Simulation summary

[MGGAC] KAg2PSe4 [I222], on the lattice of KAu2PSe4: directional harmonic mean hole mass ⟨1/mh*⟩⁻¹ = 0.497 m_e
[r²SCAN+SOC] LiLu2NbO6 [P21/c], -0.8% biaxial strain in the (010) plane (remark: doubtful): directional harmonic mean hole mass ⟨1/mh*⟩⁻¹ = 3.070 m_e
[r²SCAN+D3(BJ)] In5Ga3Se8 [P3m1]: directional harmonic mean hole mass ⟨1/mh*⟩⁻¹ = 0.330 m_e
[r²SCAN+rVV10] PtS₄Sn [P3m1], -3% biaxial (0001) strain at constant perpendicular cell length: directional harmonic mean hole mass ⟨1/mh*⟩⁻¹ = 1.291 m_e, ΔE vs. the undeformed cell = 27.41 meV/atom, average in-plane normal stress (+ tensile, − compressive) = -7.236 GPa
[DFT-r2SCAN] Br₂GeI₂Rb₂ [I4/mmm], +1% (001) biaxial strain: directional harmonic mean hole mass ⟨1/mh*⟩⁻¹ = 0.203 m_e, ΔE vs. the undeformed cell = 0.977 meV/atom, average in-plane normal stress (+ tensile, − compressive) = 0.420 GPa
[DFT-r2SCAN] Mg₃O₆Sc₂ [R3m]: directional harmonic mean hole mass ⟨1/mh*⟩⁻¹ = 1.408 m_e
[DFT-r2SCAN] GaAl2P3 [Cc], +2% uniaxial strain along [100], other dimensions held: directional harmonic mean hole mass ⟨1/mh*⟩⁻¹ = 0.324 m_e, ΔE vs. the undeformed cell = 4.211 meV/atom, longitudinal stress in uniaxial tension (+) or compression (−) = 3.325 GPa
[TM] Hf₃PtS₈ [P3̄m1]: directional harmonic mean hole mass ⟨1/mh*⟩⁻¹ = 1.070 m_e